DFT results

PBE run on GaAl2As3 (P3m1) finished: Hill-averaged shear modulus GH = 40.12 GPa, aggregate Young's modulus Y (VRH) = 99.90 GPa
Stillinger-Weber (force field) run on ZnHgSTe (R3m) finished: C44 = 21.65 GPa, VRH Poisson's ratio = 0.336, longitudinal sound velocity vl (polycrystalline) = 3.809 km s⁻¹, polycrystalline transverse sound velocity = 1.893 km s⁻¹, Debye temperature from elastic constants = 211.8 K